According to hybrid DFT (HSE06), HfPtNi2 (space group P4/mmm) has a ΔHf of -0.78 eV/atom.
At the PET-OMat-S+D3(BJ) (machine-learned potential) level, Na4Ag2BrCl5 (space group #65) shows a ΔHf of -1.56 eV/atom.
At the PET-OMat-S (machine-learned potential) level, VNb3C2N2 (space group P4/mmm) shows a ΔHf of -0.70 eV/atom.
According to PET-OMAD-S (machine-learned potential), SrCa2P2 (space group #164) has a ΔHf of -1.15 eV/atom.
According to DFT-PBEsol, SrCaZn (space group #129) has a ΔHf of -0.08 eV/atom.
According to r²SCAN+D3(BJ)-ATM, MgBe2ZnSe3S (space group #8) has a ΔHf of -1.04 eV/atom.
According to SOGGA, FeNi3Al4 (space group P4/mmm) has a ΔHf of -0.60 eV/atom.
According to hybrid DFT (HSE06), Ba2Zn2SiPb (space group #187) has a ΔHf of -0.43 eV/atom.
According to DFT (LDA), Sr3Al2P4 (space group C2/c) (remark: doubtful: it includes the strain energy of another functional's geometry) has a ΔHf of -1.04 eV/atom.
According to DFT-PBEsol, K2LiScBr6 (space group #87) has a ΔHf of -1.85 eV/atom.
At the PET-OMat-S (machine-learned potential) level, In4AlP5 (space group #119) shows a ΔHf of -0.30 eV/atom.
According to PET-OMAD-S (machine-learned potential), In5Al2AsSb6 (space group R3m) has a ΔHf of -0.10 eV/atom.
According to vdW-DF-C09, V2MoTe6 (space group C2/m) has a ΔHf of -0.28 eV/atom.
According to optB88-vdW, CaTiB4 (space group #191) has a ΔHf of -0.64 eV/atom.
At the DFT-PBEsol level, KRbZnSnTe4 (space group I222) shows a ΔHf of -0.60 eV/atom.
According to DFT (r2SCAN), GaAlP2 (space group #12) has a ΔHf of -0.41 eV/atom.
At the DFT-PBEsol level, BaSrZn2SiAl (space group #156) shows a ΔHf of -0.28 eV/atom.
According to r²SCAN+D3(BJ), Ca3AsBr3 (space group Pm-3m) has a ΔHf of -2.19 eV/atom.
According to optB88-vdW, W2CrS4Se2 (space group P3m1) (remark: doubtful: it includes the strain energy of another functional's geometry) has a ΔHf of -0.80 eV/atom.
According to LAK, MgAl2Si2 (space group #164) has a ΔHf of 0.04 eV/atom.
At the SCAN+rVV10 level, Be4Zn4S5Se3 (space group #156) (remark: doubtful: it includes the strain energy of another functional's geometry) shows a ΔHf of -0.98 eV/atom.
At the MACE-MPA-0 (machine-learned potential) level, W7Ge (space group #200) shows a ΔHf of 0.13 eV/atom.
According to PET-OMAD-S (machine-learned potential), KNa2Au3SbAs (space group #160) has a ΔHf of -0.39 eV/atom.
According to MACE-MPA-0 (machine-learned potential), BaCa2LaCu (space group #123) has a ΔHf of 0.02 eV/atom.